First-principles data

1. C40 CrSi₂(0001) surface, 6.3-Å-thick slab: AM05 (remark: doubtful: it includes the strain energy of another functional's geometry) surface energy σ 2.3 J/m²
2. Ba₃BiN(101̄0) surface (space group P6₃/mmc, #194), 20.2-Å-thick slab: GGA-PBE surface energy σ 0.4 J/m²
3. Be₂NbSi₂Y(112̄0) surface (space group P3̄m1, #164), 7.5-Å-thick slab: GGA-PBE surface energy σ 1.7 J/m²
4. rock-salt CZr(001) surface, 7.0-Å-thick slab: DFT-LDA (remark: doubtful: it includes the strain energy of another functional's geometry) surface energy σ 2.0 J/m² [measured: CZr (Fm-3m): mean surface energy = 0.9 J/m²]
5. ordered In₀.₂Ga₀.₈P(010) surface (space group Cm, #8), 5.8-Å-thick slab: GGA-PBEsol surface energy σ 0.9 J/m²
6. ordered Ga₀.₅Al₀.₅P(112̄0) surface (space group R3m, #160), 5.8-Å-thick slab: PET-OMat-S (machine-learned potential) surface energy σ 0.9 J/m²
7. ordered Hf₀.₅Ti₀.₅O₂(100) surface (space group I4̄m2, #119), 7.8-Å-thick slab: GGA-PBE (remark: doubtful: it includes the strain energy of another functional's geometry) surface energy σ 0.6 J/m²
8. CoRu₃(001) surface (space group C2/m, #12), 13.7-Å-thick slab: r2SCAN meta-GGA (remark: doubtful: it includes the strain energy of another functional's geometry) surface energy σ 2.7 J/m²